[r²SCAN+rVV10] CdCl2 (P-4m2), sheet, 5 layers: electron affinity = 4.6 eV
[PBE] fluorite-type Al2Cu (Fm-3m, No. 225), (110)-oriented surface, slab thickness = 16.4 Å: electron work function = 4.5 eV
[PBE] Sc2InAl3N6 (P31m, No. 157), (10-10)-oriented surface, slab thickness = 4.9 Å: E_vac − E_VBM = 4.3 eV
[HSE06@PBE] InAlAsSb (Pmn21, No. 31): calculated band gap Eg = 0.8 eV
[PBEsol] Na3P2NO6 (Imm2): average bond length from P to its 2 closest atoms = 1.523 Å
[PBEsol] L21 ScAu2In, (110)-oriented surface, slab thickness = 7.1 Å: surface formation energy = 1.1 J/m2
[PET-OMAD-S (machine-learned potential)] Ta2Nb3N5 (P-6m2), neutral Nb vacancy (site 1 of 2), 40-atom cell, from the pure elements: defect formation energy = 2.9 eV
[PBEsol] monoclinic InGaO3 (C2/m, No. 12), (100)-oriented surface, slab thickness = 12.7 Å: electron affinity = 5.0 eV